| formula | method | remark | result |
|---|---|---|---|
| monoclinic Ba3As14(001)/tetragonal Zr3GeO8(001) interface | r2SCAN+rVV10 with HSE06 band edges | - | valence band offset of Ba3As14 with respect to Zr3GeO8 3.25 eV; conduction band offset of Ba3As14 with respect to Zr3GeO8 -0.70 eV |
| orthorhombic ScGe2(010) on monoclinic VS4(11-1) | r2SCAN+rVV10 | this method failed a lab check: work of separation | work of separation 1.60 J/m2 |
| EuSi2/Si(110) interface, with interfacial B | r2SCAN | - | specific interfacial energy 1.17 J/m2 |
| hexagonal Hf5Si3(10-10) on cubic LaMg(110) | r2SCAN+rVV10 | - | work of separation 2.57 J/m2; minimum distance across the interface d_min 2.74 angstrom; ΔΦ (Hf5Si3 relative to LaMg) 0.28 eV |